First-principles data

r²SCAN shifted to the HSE06 gap gives RaLa2FeS5 (space group I4/mcm) an α at 589 nm (direct transitions only) of 32 per μm. r²SCAN shifted to the HSE06 gap predicts that Ag2F4K (space group No. 15) has an α at 589 nm (direct transitions only) of 22 per μm. r²SCAN+rVV10 shifted to the HSE06 gap predicts that Se3Sr (space group No. 7) has an α at 589 nm (direct transitions only) of 12 per μm. r²SCAN shifted to the HSE06 gap gives H5SrTi (space group No. 62) an α at 589 nm (direct transitions only) of 29 per μm. r²SCAN+rVV10 shifted to the HSE06 gap predicts that C11H8N3NiS4 (space group No. 2) has an α at 589 nm (direct transitions only) of 20 per μm. r²SCAN+rVV10 shifted to the HSE06 gap gives C32H32N2O4S4 (space group P-1) an α at 589 nm (direct transitions only) of 21 per μm. r²SCAN+U shifted to the HSE06 gap gives F9O3V4 (space group No. 5) an α at 589 nm (direct transitions only) of 5.2 per μm. r²SCAN shifted to the HSE06 gap gives BaPd2S4Sn (space group No. 5) an α at 589 nm (direct transitions only) of 46 per μm. r²SCAN+U+rVV10 shifted to the HSE06 gap predicts that Cu5MnBr12 (space group C2/m) has an α at 589 nm (direct transitions only) of 20 per μm. r²SCAN shifted to the HSE06 gap gives AgMoTeO6 (space group P-31c) an α at 589 nm (direct transitions only) of 23 per μm. r²SCAN+U shifted to the HSE06 gap predicts that As2FeK2O8 (space group No. 147) has an α at 589 nm (direct transitions only) of 14 per μm. r²SCAN shifted to the HSE06 gap predicts that F8HgLiMg2 (space group No. 65) has an α at 589 nm (direct transitions only) of 4.4 per μm. r²SCAN shifted to the HSE06 gap predicts that O4Se4TiY4 (space group No. 12) has an α at 589 nm (direct transitions only) of 7.2 per μm. r²SCAN shifted to the HSE06 gap gives CsO8P2Re (space group No. 147) an α at 589 nm (direct transitions only) of 3.7 per μm. r²SCAN+rVV10 shifted to the HSE06 gap predicts that C26H10N4S4 (space group No. 2) has an α at 589 nm (direct transitions only) of 30 per μm. r²SCAN shifted to the HSE06 gap gives perovskite strontium niobium oxynitride an α at 589 nm (direct transitions only) of 4.5 per μm. r²SCAN+rVV10 shifted to the HSE06 gap gives ZrVAt6 (space group P-31m) an α at 589 nm (direct transitions only) of 7.6 per μm. r²SCAN+rVV10 shifted to the HSE06 gap gives K2P2Pt (space group No. 63) an α at 589 nm (direct transitions only) of 21 per μm. r²SCAN+rVV10 shifted to the HSE06 gap gives BrCl6K2Re (space group No. 1) an α at 589 nm (direct transitions only) of 1.1 per μm. r²SCAN+rVV10 shifted to the HSE06 gap predicts that C44H30N4 (space group P-1) has an α at 589 nm (direct transitions only) of 34 per μm. r²SCAN shifted to the HSE06 gap gives IIrKO6 (space group No. 149) an α at 589 nm (direct transitions only) of 14 per μm. r²SCAN+rVV10 shifted to the HSE06 gap predicts that AsS2 (space group C2/m) has an α at 589 nm (direct transitions only) of 4.1 per μm. r²SCAN+rVV10 shifted to the HSE06 gap gives C34H26O4 (space group No. 2) an α at 589 nm (direct transitions only) of 27 per μm. r²SCAN+U shifted to the HSE06 gap gives MgV3O8 (space group Cm) an α at 589 nm (direct transitions only) of 18 per μm. r²SCAN shifted to the HSE06 gap predicts that F8H2PdRb (space group No. 2) has an α at 589 nm (direct transitions only) of 19 per μm. r²SCAN+rVV10 shifted to the HSE06 gap gives As2KPRb (space group No. 69) an α at 589 nm (direct transitions only) of 40 per μm. r²SCAN+U shifted to the HSE06 gap predicts that Mn3O12P3Pb (space group No. 74) has an α at 589 nm (direct transitions only) of 14 per μm. r²SCAN shifted to the HSE06 gap gives BiO8OsSc2 (space group No. 65) an α at 589 nm (direct transitions only) of 43 per μm. r²SCAN shifted to the HSE06 gap predicts that BaPdO(AsO4) (space group C2/c) has an α at 589 nm (direct transitions only) of 37 per μm. r²SCAN shifted to the HSE06 gap gives BaO6RhSb (space group No. 149) an α at 589 nm (direct transitions only) of 13 per μm. r²SCAN+rVV10 shifted to the HSE06 gap predicts that ClCr2ISe2 (space group No. 25) has an α at 589 nm (direct transitions only) of 9.6 per μm and a maximum theoretical PV efficiency for a 0.5-micrometer-thick absorber (direct absorption only) of 28.1 %. r²SCAN+U+rVV10 shifted to the HSE06 gap gives InTiI4 (space group C2/m) an α at 589 nm (direct transitions only) of 23 per μm.